Computed values

When tetragonal Co2HfSi2 (space group I4/mmm) (under 12 GPa pressure) is calculated with PBE, the volume is 12.7 Å³ per atom.
We ran LDA on antifluorite magnesium germanide (space group Fm-3m) (under 1 GPa pressure) and found that its volume is 20.8 Å³ per atom.